Computed values

We ran DFT (PBE) on HfZrC2 in P4/mmm (-4.5% uniaxial strain along [100], other dimensions held) (remark: without LO-TO splitting) and found that its highest phonon wavenumber at q = 0 (without LO–TO splitting) is 561 1/cm.

When AlScN$_{2}$ in P3m1 (+1.5% biaxial strain in the (0001) plane) is calculated with DFT (PBE) (remark: without LO-TO splitting), the highest phonon wavenumber at q = 0 (without LO–TO splitting) is 640 1/cm.

When La$_{2}$CH$_{2}$ in I$\bar{4}$m2 is calculated with r2SCAN meta-GGA (remark: without LO-TO splitting), the highest phonon wavenumber at q = 0 (without LO–TO splitting) is 1223 1/cm.

We ran MACE-MPA-0 (machine-learned potential) on In$_{2}$O$_{2}$Te in I4/mmm (remark: without LO-TO splitting) and found that its highest phonon wavenumber at q = 0 (without LO–TO splitting) is 505 1/cm.